Task: estimate the r2SCAN result for Hf$_2$ZrO (Cc, #9).
Answer: shear modulus 78 GPa and elastic modulus (E) 200 GPa